## hexagonal ZrRhSn (space group P6̄2c, no. 190), geometry optimized at the r²SCAN level
LAK + Boltzmann transport with a constant mean free path results
remark: the same calculation in r2SCAN missed its lab check; so anisotropic that a polycrystal's value can lie far from the mean
normal Hall coefficient at 295 K (low field along a, negative for n-type conduction): -8.63 ×10⁻¹⁰ m³/C
ordinary weak-field Hall coefficient at 295 K with the field along the c axis (negative for electron-like carriers): -20.7 ×10⁻¹⁰ m³/C
low-field ordinary Hall constant at 295 K, averaged over field directions (positive if hole-like): -12.7 ×10⁻¹⁰ m³/C